Simulation summary

Formula, System, Theory, Remark, Diagonal component of the surface stress tensor along the 5.20 Å cell edge (tension positive) [N/m], "Surface stress ⊥ 5.20 Å cell edge (+ tensile, − compressive) [N/m]", "Absolute off-diagonal component of the surface stress tensor, with one axis along the 5.20 Å cell edge [N/m]"
"free-standing HfO₂ slab (parent phase: non-polar orthorhombic Pbcn, orientation: (110), cation layers: 2)", "orientation given in the axes of a 4.9 × 5.7 × 5.2 Å cell, both faces clean", r2SCAN+rVV10, not checked against measurements, -3.37, -0.37, 0.01
freestanding (100)-oriented tetragonal ZrO₂ (P42/nmc) thin film with a thickness of 8 cation layers, "orientation given for a 3.6 × 3.6 × 5.2 Å bulk cell, top and bottom each with 3 × (O exchanged for 2 F) per 37 Å²", r2SCAN+rVV10, not checked against measurements; it may have no barrier to the lower form; only metastable, 2.14, -0.66, 0.34